Task: estimate the HSE06 result for interstitial Zn in HfZrO4 in P21 (an ordered alloy) (remark: this charge state isn't settled).
Answer: nearest-neighbour Zn–O distance, charge state +2 1.87 angstrom, nearest-neighbour Zn–O distance, charge state 0 1.98 angstrom, nearest-neighbour Zn–O distance, charge state -1 1.98 angstrom and nearest-neighbour Zn–O distance, charge state -2 1.98 angstrom